Simulation summary

compound & system & theory & remark & shortest pseudocubic lattice parameter [angstrom] & middle pseudocubic lattice parameter [angstrom] & longest cell edge in the pseudocubic setting [angstrom] \\
\hline
Ca-doped, O-deficient tetragonal Hf0.5Zr0.5O2 (P42/nmc) with Ca on 3.12% of cation sites and compensating vacancies on 1.56% of O sites & film constrained in plane to the (111) net of the polar phase, biaxially strained by 0%, own lowest-energy orientation, alloy modeled by one Zr16Hf15CaO63 SQS & DFT-r2SCAN & not checked against measurements & 5.084 & 5.084 & 5.214 \\
antipolar o-Hf0.5Zr0.5O2 (Pbca) & film constrained in plane to the (111) net of the polar phase, biaxially strained by +3%, own lowest-energy orientation, alloy modeled by one Hf16Zr16O64 SQS & DFT-r2SCAN & not checked against measurements & 5.103 & 5.136 & 5.318 \\